Calculated properties

Crystal & Symmetry & System & Theory & Remark & Result \\
\hline
aqueous conversion of [Co(C2H2N3)(H2O)5]⁺ (octahedral, quartet, ligand bound by 1 ring N) to [Co(C2H2N3)(H2O)4]⁺ (trigonal bipyramidal, quartet, ligand bound by 1 ring N) & - & balanced by liquid water; ligand, in any protonation state: 1,2,4-triazole & PBE0-D3(BJ)/SMD//B3LYP-D4 with no outer waters & not checked against measurements & standard Gibbs energy change (ΔG°, 25 °C) 9.3 kJ mol⁻¹ \\
amorphous 2:1:3 indium-gallium-zinc oxide & - & O atom (bonded to 1 In, 1 Ga and 2 Zn; 2.99 Å from the defect) at interstitial H (charge -1; as H on metal; nearest metals Zn at 1.6 Å, Zn at 1.9 Å, Zn at 2.8 Å, Zn at 3.0 Å and In at 3.1 Å) & r2SCAN & not checked against measurements; a learned potential made the glass; the structure isn't a minimum in HSE06; usually not the lowest form at this charge; without the cell's charged background, about 0.2 eV higher per unit of positive charge; with the core hole its sign may differ & initial-state O 1s core-level shift (CLS) from the mean O binding energy in the defect-free film 0.64 eV; O 1s binding energy shift in the initial-state approximation, relative to the same atom without the defect 0.16 eV \\
the reaction Ir(CH2CHCH2)(CO)3* + H* → Ir(CO)3* + CH3CHCH2* on Ir(111) & - & - & RPBE//rev-vdW-DF2 & a bond is so stretched that an adsorbate may be little more than its pieces; a ligand is bound by another atom than usual; the saddle is only one stage's, and another may be higher; a lower path, on which other bonds change too, may exist; the barrier may be far too high, as the path may not begin at the reactant's lowest pose; DFT didn't follow the whole path & reaction barrier referenced to the separately adsorbed reactants 1.63 eV \\
bixbyite In₂O₃ & Ia-3, #206 & defect pair of zinc incorporated on the indium sublattice and a hydrogen interstitial, charge +1, spin 1/2, on the In site with 6 O at a mean 2.19 Å, about C1 symmetry, nucleus: In with 6 O at 2.12 to 2.27 Å, 2.27 Å from the atom with the most spin & PBEsol on HSE06 geometries & - & NQCC of ¹¹⁵In 159 MHz; Voronoi spin population of the atom -0.004 electrons \\
amorphous 2:1:1 indium-gallium-zinc oxide & - & Zn atom (neighbours O at 1.89, 1.93 and 2.08 Å; H at 1.72 Å; nearest metal In at 2.93 Å; 1.72 Å from the defect) at an O vacancy holding two H (charge +2; as one H on metal and a hydroxyl; the missing O was bonded to 3 In and 1 Zn; nearest metals Zn at 1.8 Å, In at 2.1 Å, In at 2.4 Å, In at 2.4 Å and Ga at 3.8 Å) & r2SCAN & not checked against measurements; a learned potential made the glass; without the cell's charged background, about 0.2 eV higher per unit of positive charge; with the core hole its sign may differ & initial-state Zn 1s core-level shift (CLS) from the mean Zn binding energy in the defect-free film 0.87 eV; Zn 1s binding energy shift in the initial-state approximation, relative to the same atom without the defect 0.97 eV \\
bare bixbyite Y2O3(111) & - & etch step HF(g) → F (on 3 Y) + H (on 1 O) (HF splitting its H-F bond, starting over Y and O), 1.94 nm² cell & ωB97M-V//r2SCAN+rVV10 & not checked against measurements & reaction energy from the separated reactants to the product -3.18 eV \\
Zn₁₂Sc & I4/mmm, #139 & r2SCAN-relaxed structure & HSE06 + Boltzmann transport with a constant mean free path & not checked against measurements & Δρ⊥/ρ0 (orbital, averaged over three axes, Bλ = 100 T·nm) 3.0 %; Δρ⊥/ρ0 (orbital, averaged over three axes, Bλ = 1000 T·nm) 73 %; orbital LMR at B × MFP = 100 T nm (mean of three axes) 1.9 %; orbital LMR at B × MFP = 1000 T nm (mean of three axes) 31 % \\
Mn on the Rh site at the coincidence interface between RhAl(110) and O-terminated α-quartz SiO₂(0001) & - & areal solute density 1/1.25 nm⁻², commensurate 10:6 surface cells, θ = 0°, ε(SiO₂) = 0.9%, -1.1% & PBEsol & the same calculation in r2SCAN missed its lab check; an idealized interface, with no sites tried inside the SiO2; the partner has distorted; the conductor would break within itself first; the fracture surfaces are metastable; the bare oxygen-rich face may have a lower form & ΔW_sep per solute atom (Rice-Wang), solute on the RhAl fracture surface, negative for embrittlement 0.62 eV \\